DFT results

SrAu₅Al₃ (space group No. 63) was studied in r2SCAN meta-GGA, where its L* value equals 85, its redness (a*) equals -1, its CIE b* equals 9 and its C*ab equals 9.
Within r2SCAN+rVV10, Ca₃PBr₃ (space group No. 11) is found to have a density of states effective mass for electrons of 0.94 m_0, a conduction band effective density of states Nc at 300 K of 2.3e+19 cm^-3, an energy offset of the second conduction band from the first of 0.57 eV, a hole effective mass of 1.2 m_0, a mh* (DOS) of 2.1 m_0 and a Nv at 300 K of 7.7e+19 cm^-3.
Within r2SCAN meta-GGA, Sr₂Mg₁₆Al (space group No. 160) is found to have a mean Sr Bader volume of 23.6 Å3, a mean Mg Bader volume of 17.2 Å3 and a mean Al Bader volume of 45.1 Å3.
EuMo₂Ge₂N (space group No. 123) was studied in r2SCAN meta-GGA, where its plasma energy equals 3.51 eV, its Fermi-surface rms average of vF equals 3.49 ×10⁵ m/s, its product of resistivity and mean free path equals 15.7 ×10⁻¹⁶ Ω m², its lowest Drude plasma frequency equals 2.74 eV, its maximum plasma energy ħω_p equals 3.83 eV and its figure of merit ρλ along the optimal transport axis equals 13.4 ×10⁻¹⁶ Ω m².
Within r2SCAN meta-GGA, Tb₂Cu(SO₄)₂(OH)₄ (space group No. 14) is found to have a bulk/shear modulus ratio of 2.11, a longitudinal sound velocity of 5.21 km/s, a transverse speed of sound of 2.81 km/s, a mean sound speed of 3.14 km/s, a θD of 426 K and a κL,min of 1.3 W/mK.
Ti₈ON₄ (space group No. 115) was studied in r2SCAN meta-GGA, where its ε1 at 633 nm equals -4.8 and its imaginary dielectric function ε2(633 nm) equals 18.
Na₃Tm₂YO₆ (space group No. 12) was studied in r2SCAN meta-GGA, where its Bader partial charge averaged over Na sites equals 0.86 e, its Bader partial charge averaged over Tm sites equals 2.11 e, its Bader partial charge averaged over Y sites equals 2.15 e and its Bader partial charge averaged over O sites equals -1.49 e.
Within r2SCAN meta-GGA, PtInSi (space group No. 129) is found to have a heat of formation of -0.53 eV atom⁻¹.
Within r2SCAN+rVV10, WSeS (space group P-6m2) is found to have a shear modulus of 40.8 GPa, a Young modulus of 98.5 GPa, a Poisson's ratio σ of 0.21, a D_calc of 8.44 g/cc, a bulk modulus (K) of 39.9 GPa and an elastic anisotropy (universal index) of 5.4.
Within r2SCAN meta-GGA, Ru₂Ir (space group No. 12) is found to have a mean Ru Bader volume of 13.1 Å3 and a mean Ir Bader volume of 15.0 Å3.
Within r2SCAN meta-GGA, Rb₂KRuF₆ (space group No. 12) is found to have an electron effective mass of 20.00 m_0.
Mg₄Sn₂Bi (space group No. 11) was studied in r2SCAN meta-GGA, where its heat of formation equals -0.09 eV atom⁻¹.
Within r2SCAN meta-GGA, NbVAu (space group No. 8) is found to have a heat of formation of -0.09 eV atom⁻¹.
Cr₂VO₆ (space group No. 60) was studied in r2SCAN+U, where its magnetisation μ0M equals 0.68 T and its spin polarisation at the Fermi level equals 100 %.
Within r2SCAN meta-GGA, ScNiPt₄Ga₂ (space group No. 123) is found to have a heat of formation of -0.76 eV atom⁻¹.
Ho(C₂O₄)F·4H₂O (space group No. 15) was studied in r2SCAN+rVV10 (remark: 4f levels left out), where its E_hull equals 43 meV/atom and its D_calc equals 2.76 g/cc.